First-principles data

Formula & Symmetry & System & Method & Remark & Result \\
\hline
Ag1 Cd1 Cu1 Si1 Te4 & I$\bar{4}$ & gallium replacing cadmium, on 1 of 5 sublattice sites & RS-DDH & doubtful: the k-mesh, or the interpolation on it, may be too coarse & calculated widest gap near the Fermi level 0.287 eV; net spin moment of the cell 1 μB; largest spin moment on one atom 0.083 μB \\
Mn3 Pt1 & Pm$\bar{3}$m & lithium replacing manganese, on 1 of 24 sublattice sites & DFT (r2SCAN) & - & density of states within about 0.4 eV of the Fermi level 0.932 states/eV per atom; spin polarisation near the Fermi level 2.65 %; largest spin moment on one atom 3.649 μB \\
1T-CrTe$_{2}$ & P$\bar{3}$m1 & - & rev-vdW-DF2 & - & calculated band gap 0.00 eV \\
Cl6 Cs2 Mn1 Tl1 & Fm$\bar{3}$m & - & hybrid DFT (HSE06) & - & net moment 0.40 μB per atom \\